rev-vdW-DF2//r²SCAN+rVV10 gives the reaction O-H* + Ru(tmm)(CO)3 → O-Ru(CO)3(tmm·H)* (Ru(tmm)(CO)3 = tricarbonyl(trimethylenemethane)ruthenium) at a full inhibitor layer of (dimethylamino)dimethyl(octyl)silane (bound by SiMe2(nOct)(NMe2) + H* → SiC10H23* + C2H7N; 2.8 per nm²), less one molecule per cell, on OH-terminated amorphous SiO₂ (4.1 OH nm⁻²) (1.45 nm² supercell) (remark: not checked against measurements; one patch of a glass that a learned potential made; the reference layer relaxed to a lower form; the slab has a lower form) a transition-state level, with the zero of energy at the separated reactants of 1.04 eV, a ΔE‡ (from the adsorbed state) of 1.66 eV, a change in transition-state energy due to the inhibitor (inhibited − uninhibited, most favorable site on each) of 0.80 eV and a ΔE, separated reactants → adsorbed products of -0.27 eV.
transition-state theory on rev-vdW-DF2//r²SCAN+rVV10 gives the reaction Cu(dmap)2 → Cu(dmap)* + dmap* (Cu(dmap)2 = bis(1-dimethylamino-2-propoxo)copper) on pristine TiN(100) (cell footprint 1.78 nm², gas pressure set to 10 Pa) (remark: this method missed its lab check on sticking probabilities; a higher saddle may lie on the way; a lower path may exist; a structure isn't fully relaxed; the adsorbed molecule has a nearly broken bond) an activation energy for reaction out of the adsorbed state from the Arrhenius equation at 250 °C of 0.66 eV, a log k (base 10, k in s⁻¹) for the surface reaction from the adsorbed state at 250 °C of 6.7 and a base-10 logarithm of the per-site forward rate in s⁻¹ at 250 °C, assuming no reverse reaction of 4.1.
optB88-vdW//r²SCAN+rVV10 gives Mo(C6H6)2 adsorbed on a full inhibitor layer of butanethiol (bound by BuSH → C4H9S* + ½ H2; 6.1 per nm²) on clean W(110) surface (1.48 nm² supercell) (remark: not checked against measurements; a structure isn't fully relaxed) an adsorption energy of the intact molecule, negative when bound of -0.75 eV.
transition-state theory on rev-vdW-DF2//r²SCAN+rVV10 predicts that the reaction Cl* + RuO4 → RuO4Cl* (bound by one of its O in the place of that Cl) on Cl/NH-terminated β-Si₃N₄(0001) (6.0 Cl nm⁻², 6.0 NH nm⁻²) (cell footprint 1.50 nm², gas pressure set to 10 Pa) (remark: this method missed its lab check on sticking probabilities; a lower path may exist; the product can fall back, so it assumes a further step that takes 1 s) has a log10 of the net rate per site in s⁻¹ at 150 °C, ignoring competing reactions of -18.2, a log10 of the net rate per site in s⁻¹ at 250 °C, ignoring competing reactions of -15.1, a log10 of the net rate per site in s⁻¹ at 350 °C, ignoring competing reactions of -14.4 and a log10 of the net rate per site in s⁻¹ at 450 °C, ignoring competing reactions of -14.0.